Crystal & Symmetry & Theory & Result \\
\hline
IrPd5Te12 & C2/m, #12 & r²SCAN+rVV10 & mean Bader basin volume (Pd) 17.9 Å³; mean Bader basin volume (Ir) 20.3 Å³; mean Bader basin volume (Te) 29.2 Å³ \\
GaMn2Pd3 & Cmmm, #65 & r²SCAN & plasma frequency 3.72 eV; rms Fermi velocity 4.64 ×10⁵ m/s; resistivity times mean free path 17.6 ×10⁻¹⁶ Ω m²; lowest plasma frequency 2.43 eV; highest plasma frequency 4.93 eV; resistivity times mean free path along best axis 11.1 ×10⁻¹⁶ Ω m² \\
S12TeY6 & R-3, #148 & r²SCAN & absorption of a small sphere in water (400 to 700 nm) 5.4 μm²/μm³; absorption of a small sphere in water (700 to 1350 nm) 6.2 μm²/μm³ \\
Sr2CaSbN & P4/mmm & r²SCAN+rVV10 & energy above hull 16 meV/atom; cohesive energy 3.95 eV/atom; density 4.50 g/cm³; formation energy with spin-orbit coupling -1.207 eV/atom \\